Simulation summary

Mg3Au4Sn (Im-3m), Ga substituting for Sn, 1 in 4
functional: r2SCAN+SOC
substitution energy: -0.58 eV

Fr2TlTaO4 (Imm2)
functional: r2SCAN+D3(BJ)
calculated widest band gap in the vicinity of the Fermi level: 4.038 eV
calculated ε(lowest unoccupied) − ε(highest occupied): 4.038 eV

Mg4Zn3 (P63/m)
functional: MVS
DOS within ~0.4 eV of E_F: 0.247 states/eV per atom

Pu2SeS (P4/mmm)
functional: PBEsol
magnetization M: 2.82 μB per atom

RuPt2Ni2Al5 (P4mm), neutral V_{Ni} (14-fold site), calculated in a cell of 40 atoms
functional: HSE06
DOS within ~0.4 eV of E_F: 0.279 states/eV per atom

MnFe6Al5 (Cmmm)
functional: BLYP
DOS within ~0.4 eV of E_F: 1.153 states/eV per atom
spin polarization around the Fermi energy: -24.23 %
maximum local spin moment: 1.829 μ_B

CdHg3S3Se (R3m)
functional: HSE06
calculated widest band gap in the vicinity of the Fermi level: 0.315 eV
calculated ε(lowest unoccupied) − ε(highest occupied): 0.315 eV

BaPbHgO2Br2 (Cm), neutral V_{Pb}, calculated in a cell of 28 atoms
functional: r²SCAN
calculated widest band gap in the vicinity of the Fermi level: 2.820 eV
calculated ε(lowest unoccupied) − ε(highest occupied): 0.385 eV